Computed values

1. a bilayer of ZrSSe (S-Zr-Se from the bottom) midway between AbC AbC and AbC BcA stacking, sites lettered from the bottom, anions in capitals: DFT-LDA (remark: not checked against measurements) total energy relative to the AbC AbC-stacked bilayer 36.75 meV per unit cell, distance from the top atomic plane of the lower layer to the bottom atomic plane of the upper layer 2.974 Å, electrostatic potential step Δφ across the slab (vacuum above minus below) -149.7 mV